tetragonal HfSiO4(110) deposited on tetragonal BaHfN2(001)
functional: r2SCAN+rVV10
work per unit area to separate the interface into two free surfaces: 0.377 J/m²
minimum atom–atom distance between film and substrate: 2.89 angstrom
interface dipole (ID): 0.976 eV

V(110)/ZrO2(001) (baddeleyite structure) interface
functional: r2SCAN+rVV10
remark: this method failed a lab check: a work of adhesion's change between two substrates
reversible work per unit area to separate the interface into two free surfaces: 2.91 J/m²
adhesion work (no more than twice the surface energy of the metal): 2.91 J/m²
Young's contact angle: 90.3 deg